Computed values

| formula | space group | case | method | result |
|---|---|---|---|---|
| Cu | Fm-3m | P-P pair (P on Cu's site), 108-site supercell, 3.71 Å apart, on lattice sites 3.57 Å apart, sharing 4 host neighbours | DFT-r2SCAN | excess relaxation volume of the pair over the two separated defects combined 0.2 Å^3; maximum host-atom displacement 0.03 angstrom; partial charge on phosphorus from Bader analysis -0.58 e; nearest P–Cu separation 2.49 angstrom; displacement of P from the ideal lattice site 0.07 angstrom |
| aluminum | Fm-3m | Cu_Al + O_i defect complex, separated by 4.43 Å, 1 host atom adjacent to both, 4 Al around O, 108-site supercell | DFT-r2SCAN | excess relaxation volume of the pair over the two separated defects combined 0.5 Å^3; maximum host-atom displacement 0.17 angstrom; partial charge on copper from Bader analysis -0.82 e; nearest Cu–Al separation 2.72 angstrom; displacement of Cu from the ideal lattice site 0.08 angstrom; partial charge on oxygen from Bader analysis -1.86 e |
| copper dialuminide | I4/mcm | C-O interstitial pair, θ structure, 96-site supercell, solute spacing 4.82 Å, coordination shells sharing no host atom, 4 Al around C, 4 Al around O | DFT-r2SCAN | excess relaxation volume of the pair over the two separated defects combined 0.2 Å^3; maximum host-atom displacement 0.24 angstrom; partial charge on carbon from Bader analysis -2.64 e; nearest C–Al separation 1.95 angstrom; partial charge on oxygen from Bader analysis -1.83 e; nearest O–Al separation 1.90 angstrom |